Formula & System & Method & Remark & ¹⁸⁹Os hyperfine anisotropy (A_∥ − A_iso)/2 [MHz] \\
\hline
cubic In2O3 & Os dopant on an In site (Os(In)), charge +3, spin 1, on the In site with 6 O at a mean 2.19 Å, about C2 symmetry, nucleus: Os with 6 O at 1.85 to 2.08 Å, part of the defect and with the most spin & PBEsol on HSE06 geometries & transition-metal guests' couplings missed their lab check; the orbital term is left out, and may be large; the isotropic part lacks core polarization & 24.1 \\
antiferrodistortive SrTiO3 & Os dopant on a Ti site (Os(Ti)), charge -1, spin 1/2, about C4h symmetry, nucleus: Os with 6 O at 1.99 to 2.02 Å, part of the defect and with the most spin & DD-PBE0 on HSE06 geometries & transition-metal guests' couplings missed their lab check; some of the distortion may be the host's own; the orbital term is left out, and may be large; the isotropic part lacks core polarization & -72.0 \\